Computed values

CsOsO4 (No. 88) by r2SCAN meta-GGA -> average volume per atom 21.6 Å^3/atom